First-principles data

Formula & Symmetry & Functional & Remark & Energy of mixing ΔE_mix (reference states: Hg3Zn5S8 and Cd3Zn5S8, both in space group Pm) [meV atom⁻¹] \\
\hline
Zn5Hg2CdS8 & Pm & DFT (PBE) & doubtful: it includes the strain energy of another functional's geometry & 0.069 \\